1. 2×1-reconstructed Si(001) with unrebonded SB steps, otherwise H-terminated, reaction SiHCl3(g) → SiHCl2* + Cl* (dissociative adsorption) at two neighbouring atoms of a step's edge (bare Si and bare Si), cell cross-section 4.73 nm² parallel to the surface: rev-vdW-DF2//r2SCAN+rVV10 (remark: not checked against measurements) ΔE_ads before reaction (negative if bound) -0.39 eV, reaction energy ΔE, separated reactants → product -2.39 eV
2. α-cristobalite SiO2(101) with 4.9 single silanols per nm², reaction O-H* + SiMeCl3 → O-SiMeCl2* + HCl (first ligand exchange), 1.63 nm² cell: r2SCAN+rVV10 (remark: not checked against measurements) pre-reaction adsorption energy (negative = energetically favorable) -0.50 eV, reaction energy from separated reactants to separated products -0.44 eV, net energy change from isolated reactants to isolated products at the most favorable site examined -0.53 eV, energy change on going from infinitely separated reactants to surface-bound products, before any desorb -0.92 eV, ΔE for desorption of the volatile product 0.48 eV
3. fluorinated α-Al2O3(0001) with 10.2 F/nm², ligand transfer F* + AlCl(CH3)2 → Cl* + AlF(CH3)2, which hands Cl to a top Al atom (originally bonded to 2 O and 2 F), simulation cell with a 1.37 nm² cross-section parallel to the surface: rev-vdW-DF2//r2SCAN+rVV10 (remark: not checked against measurements; the starting site has a lower form) adsorption energy of the reactant in the initial state, negative when bound -1.55 eV, reaction energy from the separated reactants to the separated products -0.04 eV, E(adsorbed products) − E(separated reactants) -1.71 eV, desorption energy of the gaseous reaction product 1.68 eV
4. Si0.5Ge0.5(100)-(2×1), with one H on each dimer atom, etch step (*Si)Ge(OH)3 + H2O(g) → *SiH + Ge(OH)4(g) (H2O breaking the last Ge-Si back bond; once the site has reacted with 2 H2O), at the Ge that starts bonded to O at 1.78, O at 1.79, O at 1.80 and Si at 2.39 Å, whose 2.39 Å bond breaks, 1.22 nm² cell: HSE06-D3(BJ)//r2SCAN+rVV10 with a ωB97M-V cluster correction (remark: not checked against measurements; one random arrangement of the alloy) energy of adsorption before reaction (negative = favourable) -0.42 eV
5. otherwise H-terminated Ge(110), reaction SbH3(g) → SbH2* + H* (dissociative adsorption) at two bonded surface atoms (bare Ge and bare Ge), cell cross-section 1.36 nm² parallel to the surface: r2SCAN+rVV10 (remark: not checked against measurements) ΔE_ads before reaction (negative if bound) -0.70 eV, reaction energy ΔE, separated reactants → product -2.08 eV
6. F-covered monoclinic HfO2(-111), 18.3 F atoms/nm², ligand transfer F* + BCl3 → Cl* + BFCl2, which hands Cl to a top Hf atom (originally bonded to 5 F and 3 O; already with 2 Cl in place of as many F; already 2.8 Å from its original site), simulation cell with a 1.31 nm² cross-section parallel to the surface: rev-vdW-DF2//r2SCAN+rVV10 (remark: not checked against measurements; the starting surface has a lower form; the surface is metastable, as it has a lower form) adsorption energy of the reactant in the initial state, negative when bound -0.47 eV, energy of reaction from isolated reactants to desorbed products, with the surface in its most stable structure found -0.39 eV
7. β-Si3N4(0001) terminated with 6.0 NH2 and 6.0 NH groups per nm², reaction N-GaMe2* + NH3 → N-GaMe(NH2)* + CH4 (co-reactant's ligand exchange; following N-H* + GaMe3 → N-GaMe2* + CH4; the grafted Ga is bonded to one N and one NH2 of the surface), cell cross-section 1.50 nm² parallel to the surface: RPBE//r2SCAN+rVV10 (remark: not checked against measurements) ΔE_ads before reaction (negative if bound) -0.11 eV, reaction energy from separated reactants to separated products -0.57 eV, reaction energy for the lowest-energy site found, between separated reactants and separated products -0.81 eV, reaction energy excluding product desorption (separated reactants to adsorbed products) -0.48 eV, energy cost of desorbing the gaseous product from the surface -0.08 eV